Calculated properties

HSE06-D3(BJ)//r²SCAN+rVV10 with a ωB97M-V cluster correction predicts that the etch step (*N)SiF3 + COF2(g) → *N(COF) + SiF4(g) (COF2 breaking the last Si-N back bond; once the site has reacted with 2 HF) on F/NH-terminated β-Si₃N₄(0001) (6.0 F/nm², 6.0 NH/nm²) (in-plane cell area of 1.50 nm²) (remark: not checked against measurements; a better way to the gas may need less) has a desorption energy of the gas-phase product of 0.33 eV.

RPBE//r²SCAN+rVV10 gives the etch step *TaO + *F → TaOF(g) (the Ta is an adatom, and takes F from the terrace) on Ta(110) + 0.8 F nm⁻² (terrace) (cell area 1.23 nm²) (remark: not checked against measurements) a desorption energy (E_des) of the gas-phase product of 4.32 eV and a desorption energy of the gas-phase product from its most stable adsorbed configuration found of 4.70 eV.

HSE06-D3(BJ)//r²SCAN+rVV10 gives the etch step *PH2 + *PH → *P + PH3(g) (PH3 forming from PH2 and a neighbouring PH; once the site has reacted with 3 HCl) on InP (110) surface, no adsorbates (cell area 1.47 nm²) (remark: not checked against measurements; a better way to the gas may need less; the reference surface relaxed to a lower form) a desorption energy (E_des) of the gas-phase product of 1.33 eV.

HSE06-D3(BJ)//r²SCAN+rVV10 gives the ligand transfer F* + CCl4 → Cl* + CFCl3, which hands Cl to a top In atom (originally bonded to 6 F) on (01-12)-oriented InF₃ surface (cell area 1.17 nm²) (remark: not checked against measurements; includes a rearrangement after desorption) a desorption energy (E_des) of the gas-phase product of -0.07 eV.

RPBE//r²SCAN+rVV10 predicts that the reaction O-H* + O-Pd(acac)* → (O)2Pd* + Hacac (later ligand exchange; following O-H* + Pd(acac)2 → O-Pd(acac)* + Hacac; the grafted Pd is bonded to one O and one OH of the surface) on amorphous SiO2 with 4.1 OH per nm² (1.45 nm² cell) (remark: not checked against measurements; may be largely strain; one patch of a glass that a learned potential made) has a desorption energy E_des of the gaseous product of 1.19 eV.

r²SCAN+rVV10 gives the etch step *Ga + *NH + HF(g) + H2O(g) → *Ga-F + *NH-H + H2O(g) (HF splitting its H-F bond over Ga and NH, with H2O as the proton's relay) on GaN(10-10) surface with one NH₂ on every surface Ga atom and one H on every surface N atom (in-plane cell area of 0.99 nm²) (remark: not checked against measurements; a better way to the gas may need less) a desorption energy of the gas-phase product of 0.93 eV.

HSE06-D3(BJ)//r²SCAN+rVV10 with a ωB97M-V cluster correction gives the etch step (*Ge)2(*GeH)GeH + Br(g) → (*Ge)2(*GeH)Ge• + HBr(g) (Br• taking H) on Ge(100)-(2×1):H with one H per dimer atom (in-plane cell area of 1.28 nm²) (remark: not checked against measurements; the path is probably at a poor site) a desorption energy of the gas-phase product of 0.22 eV.

r²SCAN+rVV10 predicts that the etch step *AlF + *N + HF(g) + H2O(g) → *AlF-F + *N-H + H2O(g), where F is shared with Al (HF splitting its H-F bond over AlF and N, with H2O as the proton's relay) on AlN(10-10) surface with one terminal Al-F bond per top-layer Al and one terminal N-H bond per top-layer N (in-plane cell area of 0.93 nm²) (remark: not checked against measurements; a better way to the gas may need less) has a desorption energy of the gas-phase product of 0.73 eV.